First-principles data

When the gas-phase reaction Ni(acac)2 → Ni(CH3C(O)CHCO)(acac) + CH3 (acac: acetylacetonate) is calculated with PBE0-D3(BJ) (remark: not checked against measurements; a ground state's spin is unsure), the molar reaction enthalpy at 298 K is 310.1 kJ/mol and the reaction entropy ΔS at T = 298 K and p = 1 bar is 192 J/(mol K). We ran CCSD(T)//ωB97X-D3(BJ) on the gas-phase oxidative addition Mo(CO)5 + SiH4 → MoH(SiH3)(CO)5 (remark: the same calculation in ωB97M-V missed its lab check on transition metals' reaction enthalpies; a species has a lower, rearranged form) and found that its ΔH of reaction at 298 K is -26.5 kJ/mol. When the gas-phase reaction cyclo[CH(SiI3)CHCHCHCH] → cyclo[CH(SiI2)CHCHCHCH] + I is calculated with r2SCAN+rVV10//PBE0-D3(BJ) (remark: not checked against measurements), the molar reaction enthalpy at 298 K is 276.2 kJ/mol. We ran r2SCAN-D4//PBE0-D3(BJ) on the gas-phase reaction CH3C(CH3)NC(CH3)O → CH3C(CH3)N + CH3CO (remark: not checked against measurements) and found that its molar reaction enthalpy at 298 K is 304.2 kJ/mol.